Calculated properties

| formula | case | functional | remark | energy of the final state relative to the neutral dangling bond alone and H2 in the gas [eV] |
|---|---|---|---|---|
| silicon dangling bond with three oxygen back bonds near the interface between SiO2 and Si(001) (model 4) | 3.3 Å into the amorphous SiO2 from interface 1, total charge 0, reaction: Si• + H2 → Si-H + H | r2SCAN+rVV10 | one path at one site in one model; the products have a lower arrangement; the same calculation in HSE06 missed its lab check | 0.28 |
| Si dangling bond backed by three C near the nitrided SiO2/4H-SiC interface on the polar faces | 0.7 Å into the 4H-SiC from interface 1, the Si face, (0001), of 4H-SiC against nitrided SiO2, total charge 0, reaction: Si• + H2 → Si-H + H | RPBE | one path at one site in one model; the end was held apart, and is no minimum; the same calculation in HSE06 missed its lab check | 1.20 |